compound & space group & case & functional & result \\
\hline
Ga5P4As & R3m & (11-20) surface, 3.9 Å film & r²SCAN & electron affinity (EA) 3.65 eV \\
Na₃LiNb₄O₁₂ & R3 & - & SevenNet-l3i5 (machine-learned potential) & bulk elastic modulus 76 GPa \\